Computed values

## IrPdO2 in R-3m
AM05 results
computed band gap: 0.00 eV

## BeO in F-43m, +2% biaxial strain in the (110) plane, other dimensions held
r²SCAN results
mean nearest-neighbour distance: 1.659 angstrom
smallest first-neighbour distance of oxygen: 1.659 angstrom
distance from O to its farthest first-shell neighbor: 1.678 angstrom

## rhombohedral MgHf₂C in No. 160
MACE-MPA-0 (machine-learned potential) results
formation enthalpy: -0.51 eV/atom

## LiCo2GaS4 in I-42m
HSE results
computed band gap: 3.52 eV